Calculated properties

AgAl3 (space group P4/nmm)
functional: DFT-PBEsol
mean density of states in a window of roughly ±0.2 eV centred on EF: 0.349 states/eV per atom

Ba6NO3F2 (space group C2/m), (010) face, 5.9 Å film
functional: r2SCAN+D3(BJ)-ATM
mean density of states in a window of roughly ±0.2 eV centred on EF: 0.340 states/eV per atom